Calculated properties

Task: estimate the result of a mean-field microkinetic model on optB88-vdW//rev-vdW-DF2 (worse than guessing on published processes) for thermal ALD of TiSi2 on Si/Ti-terminated C54-TiSi2(131) (axes a < b < c) from Ti(CH3)Cl3, then SiH4, then H2 (doses: 10 Pa for 2 s then 100 Pa for 10 s then 100 Pa for 10 s, with 5 s purges) (remark: this model missed its lab check; growth from the precursor alone may be false; the model has no sink for the precursor's carbon, so any that stays limits growth; some by-products' volatility is assumed; saturation is unsure, as dense layers rebuild the surface; self-limited growth).
Answer: net number of Si atoms deposited per unit area per cycle at 300 °C 2.4 atoms/nm², net number of Ti atoms deposited per unit area per cycle at 300 °C 1.2 atoms/nm², net number of Si atoms deposited per unit area per cycle at 400 °C 3.0 atoms/nm² and net number of Ti atoms deposited per unit area per cycle at 400 °C 1.5 atoms/nm²

Q: What does a mean-field microkinetic model on r²SCAN+rVV10//rev-vdW-DF2 (worse than guessing on published processes) give for thermal MoSi2 ALD on MoSi2(112) (tetragonal, Si-terminated) with the precursor Mo((CH3)3CN)2(N(CH3)2)2 followed by the co-reactant SiH3N(CH3)2 (doses: 10 Pa for 2 s then 100 Pa for 10 s, with 5 s purges) (remark: this model missed its lab check; growth from the precursor alone may be false; the model has no sink for the precursor's carbon, so any that stays limits growth; saturation is unsure, as dense layers rebuild the surface; unlimited, CVD-like growth from an endless supply of gas, off the film's composition, with solid Si3N4 favoured)?
A: The net number of Si atoms deposited per unit area per cycle at 400 °C is 0.79 atoms/nm².

Task: estimate the result of a mean-field microkinetic model on rev-vdW-DF2 (worse than guessing on published processes) for thermal ALD of ZrSi2 from the precursor ZrBr4 and the co-reactant SiH3CH3 on Si-terminated ZrSi2(021) (axes c < a < b) (doses: 10 Pa for 2 s then 100 Pa for 10 s, with 5 s purges) (remark: this model missed its lab check; saturation is unsure, as dense layers rebuild the surface; no growth of ZrSi2, with solid SiC favoured; that may be false, as this functional puts deposition too far uphill).
Answer: net number of Si atoms deposited per unit area per cycle at 100 °C 0.00 atoms/nm² and net number of Zr atoms deposited per unit area per cycle at 100 °C 0.00 atoms/nm²

Q: What does a mean-field microkinetic model on rev-vdW-DF2 (worse than guessing on published processes) give for thermally activated (plasma-free) ALD of Ti5Si3 on Ti5Si3(0001) exposing both Si and Ti, exposures in the order Ti(C6H6)2, SiHCl3, H2 (doses: 10 Pa for 2 s then 100 Pa for 10 s then 100 Pa for 10 s, with 5 s purges) (remark: this model missed its lab check; growth from the precursor alone may be false; the model has no sink for the precursor's carbon, so any that stays limits growth; some by-products' volatility is assumed; no growth of Ti5Si3, with solid TiCl3 favoured; that may be false, as this functional puts deposition too far uphill; the lack of growth may be false, as a ligand can't leave in the model)?
A: The net number of Si atoms deposited per unit area per cycle at 100 °C is 0.00 atoms/nm² and the net number of Ti atoms deposited per unit area per cycle at 100 °C is 0.00 atoms/nm².